DFT results

PBEsol + Landauer transport run on Sn at the Σ3 (112)[1-10] CTB in BCC W, W-site substitution, solute areal density 8.13 nm⁻² (remark: the same calculation in r2SCAN missed its lab check on pure metals' clean boundaries; may not be converged) finished: specific resistance added to the clean boundary's = 1.12 fΩ m², specific resistance = 2.09 fΩ m², mean electron reflection probability = 65.8 %, Landauer conductance per area = 0.3152 ×10¹⁵ S/m²
PBEsol + Landauer transport run on Σ3 (111) symmetric tilt grain boundary about the [1-10] axis in CsCl-type NiAl, with Mo substituting for Al, 3.52 at/nm² of solute (remark: the same calculation in r2SCAN missed its lab check on pure metals' clean boundaries; may not be converged) finished: specific resistance added to the clean boundary's = 0.402 fΩ m², specific resistance = 1.08 fΩ m², mean electron reflection probability = 54.0 %, Landauer conductance per area = 0.4990 ×10¹⁵ S/m²
r2SCAN + Landauer transport run on N at the Σ7 (111) twist grain boundary in fcc Cu, interstitial, 2.58 solute atoms per nm² (remark: this method missed its lab check on pure metals' clean boundaries; may not be converged) finished: specific resistance added to the clean boundary's = 0.418 fΩ m², specific resistance = 0.522 fΩ m², mean electron reflection probability = 36.8 %, Landauer conductance per area = 0.7045 ×10¹⁵ S/m²
r2SCAN + Landauer transport run on bcc Mo asymmetric Σ75 (3 -4 0)/(2 -11 10) GB, 52.2° misorientation, with interstitial F, 129 sites prescreened with a machine-learned potential, this one at rank 117 from the most stable, 0.67 solute atoms per square nanometre (remark: this method missed its lab check on pure metals' clean boundaries) finished: specific resistance added to the clean boundary's = 0.048 fΩ m², specific resistance = 0.993 fΩ m², mean electron reflection probability (incident from the (3 -4 0) grain) = 54.3 %, mean electron reflection probability (incident from the (2 -11 10) grain) = 53.5 %, Landauer conductance per area = 0.5429 ×10¹⁵ S/m²
LAK + Landauer transport run on interstitial O at the Σ3 (112)[1-10] symmetric tilt grain boundary in L12 Al3Sc, 0.61 solute atoms per nm² (remark: the same calculation in r2SCAN missed its lab check on pure metals' clean boundaries; may not be converged) finished: specific resistance added to the clean boundary's = -0.010 fΩ m², specific resistance = 1.77 fΩ m², mean electron reflection probability = 49.8 %, Landauer conductance per area = 0.2816 ×10¹⁵ S/m²
PBEsol + Landauer transport run on Si solute at the hcp Ru (21-31) twin boundary, Ru-site substitution, solute areal density 1.07 nm⁻² (remark: the same calculation in r2SCAN missed its lab check on pure metals' clean boundaries; may not be converged) finished: specific resistance added to the clean boundary's = 0.078 fΩ m², specific resistance = 0.845 fΩ m², mean electron reflection probability = 56.1 %, Landauer conductance per area = 0.6637 ×10¹⁵ S/m²
LAK + Landauer transport run on F at the Σ5 (001) twist grain boundary in fcc Ir, substituting for Ir, 1.35 solute atoms per nm² (remark: the same calculation in r2SCAN missed its lab check on pure metals' clean boundaries; may not be converged) finished: specific resistance added to the clean boundary's = 0.055 fΩ m², specific resistance = 0.678 fΩ m², mean electron reflection probability = 57.5 %, Landauer conductance per area = 0.8472 ×10¹⁵ S/m²
PBEsol + Landauer transport run on W-doped Σ7 (321)[-111] symmetric tilt grain boundary of fcc Rh, Rh-site substitution, solute areal density 1.23 nm⁻² (remark: the same calculation in r2SCAN missed its lab check on pure metals' clean boundaries; the solute hardly binds there; the solute's site lies off the boundary plane; may not be converged) finished: specific resistance added to the clean boundary's = 0.051 fΩ m², specific resistance = 0.558 fΩ m², mean electron reflection probability = 56.2 %, Landauer conductance per area = 1.007 ×10¹⁵ S/m²